First-principles data

At the DFT-PBE level, GaAl5P6 in Pmm2 shows an ω_max(Γ) of the simulation cell of 446.6 1/cm.
At the MACE-MPA-0 (machine-learned potential) level, a freestanding sheet of Ga6Te2SeS3 shows an ω_max(Γ) of the simulation cell of 284.6 1/cm.
According to EAM (force field), tetragonal Mo-Cu-Ni-Al compound Mo2CuNiAl8 in P4/mmm, #123 has an ω_max(Γ) of the simulation cell of 297.7 1/cm and a ΔH_mix relative to MoCuAl4 (I4/mmm) and MoNiAl4 (I4/mmm) of -0.207 meV atom⁻¹.
At the PET-MAD-S 1.6 (machine-learned potential) level, trigonal Al4Tl4P4Sb3As in P3m1, #156 shows an ω_max(Γ) of the simulation cell of 342.7 1/cm.
At the MACE-MPA-0 (machine-learned potential) level, monoclinic yttrium gallium indium nitride (Y3Ga2InN6) in Cm, #8 shows an ω_max(Γ) of the simulation cell of 553.2 1/cm.
According to GFN1-xTB (tight binding), orthorhombic Ti3CN2 in Immm, #71 has an ω_max(Γ) of the simulation cell of 538.4 1/cm and a ΔH_mix relative to TiN (Fm-3m) and TiC (Fm-3m) of -55.93 meV atom⁻¹.
According to PET-OMat-S+D3(BJ) (machine-learned potential), Hg2TeSe in P-4m2 has an ω_max(Γ) of the simulation cell of 157.5 1/cm and a ΔH_mix relative to HgSe (F-43m) and HgTe (F-43m) of 6.137 meV atom⁻¹.
At the DFT-PBEsol level, monoclinic hafnium zirconium titanium oxide (HfZrTi2O8) in Pm, #6 shows an ω_max(Γ) of the simulation cell of 972.9 1/cm and a ΔH_mix relative to HfTiO4 (Pmc21) and ZrTiO4 (Pmc21) of 0.160 meV atom⁻¹.
At the GFN1-xTB (tight binding) level, cubic aluminum gallium phosphide (AlGa3P4) in P-43m, #215 shows an ω_max(Γ) of the simulation cell of 361.0 1/cm and a ΔH_mix relative to AlP (F-43m) and GaP (F-43m) of -34.48 meV atom⁻¹.
According to DFT-PBEsol, rock-salt stannous sulfide in Fm-3m, #225 has an ω_max(Γ) of the simulation cell of 109.7 1/cm.
According to MACE-MPA-0 (machine-learned potential), cubic Ag6AsPO8 in P23, #195 has an ω_max(Γ) of the simulation cell of 875.3 1/cm and a ΔH_mix relative to Ag3PO4 (P-43n) and Ag3AsO4 (P-43n) of 1.534 meV atom⁻¹.
According to MACE-MPA-0 (machine-learned potential), monoclinic gallium lutetium scandium oxide (Ga2LuScO6) in Cm, #8 has an ω_max(Γ) of the simulation cell of 703.4 1/cm and a ΔH_mix relative to GaLuO3 (Cm) and GaScO3 (Cm) of -16.43 meV atom⁻¹.
According to PET-OMAD-S (machine-learned potential), tetragonal tin silicide (Sn3Si) in P-4m2, #115 has an ω_max(Γ) of the simulation cell of 310.4 1/cm and an enthalpy of mixing ΔH_mix with respect to pure Fd-3m silicon and Fd-3m tin of 96.63 meV atom⁻¹.
At the DFT-PBEsol level, orthorhombic AuCsICl2 in Fmmm, #69 shows an ω_max(Γ) of the simulation cell of 326.6 1/cm.
At the DFT-PBE level, orthorhombic Cd4S3Se in Amm2, #38 shows an ω_max(Γ) of the simulation cell of 271.9 1/cm.
At the Tersoff (force field) level, cubic Si5Ge3 in P-43m, #215 shows an ω_max(Γ) of the simulation cell of 497.0 1/cm and an enthalpy of mixing ΔH_mix with respect to pure Fd-3m germanium and Fd-3m silicon of 7.872 meV atom⁻¹.